Calculated properties

adsorbate-free rutile-type TiO2(110), ligand transfer O* + Hacnac → O-H* + acnac* (acnac = 4-iminopent-2-en-2-olate), which hands acnac to a top Ti atom (originally bonded to 5 O), 1.15 nm² cell by r2SCAN+rVV10 (remark: sensitive to the slab's thickness) → Bader charge of the reacting Ti atom at the transition state 2.38 e, Bader charge of the reacting H atom at the transition state 0.59 e, Bader charge of the reacting N atom at the transition state -1.33 e